First-principles data

MgNi2F6 (space group P42/mnm), temperature: 300 / DFT-HSE06 (remark: without scattering by spins) / phonon thermal conductivity in the direction of highest conductivity at room temperature from HSE06 Boltzmann transport calculations: 15.61 W/mK / isotopically pure mean κ_L at room temperature (HSE06, BTE): 13.05 W/mK / phonon thermal conductivity along a at room temperature from the BTE with HSE06 force constants: 11.47 W/mK / lattice thermal conductivity along the b axis at room temperature from the Boltzmann transport equation with HSE06: 11.47 W/mK / HSE06 lattice thermal conductivity κ_lat in the c direction at room temperature from the phonon Boltzmann equation: 15.61 W/mK
H3O2 (space group C2/c), (11-1) surface / r2SCAN+rVV10 / surface energy: 0.28 J/m²
ordered MgTe0.5Se0.5 (space group #160) / AMSET without the carriers' screening of phonons (r2SCAN's bands fitted to HSE06's, with spin-orbit coupling) / p-type carrier mobility at 600 K computed with AMSET: 12 cm²/Vs / AMSET-calculated p-type power factor maximized over carrier concentration at 600 K: 4.1 μW/(cm K²) / thermoelectric power from AMSET for 10¹⁹ holes/cm³ at 600 K: 364 μV/K / maximum p-type thermoelectric figure of merit at 600 K (assumed κ_L): 0.22 / AMSET-calculated p-type mobility at 600 K along the axis with the second-highest mobility: 18 cm²/Vs / hole POP scattering rate at 600 K (undoped crystal): 195.9 per ps
Ti2NbO (space group Cmmm), (100) surface / DFT-r2SCAN / surface energy: 2.11 J/m²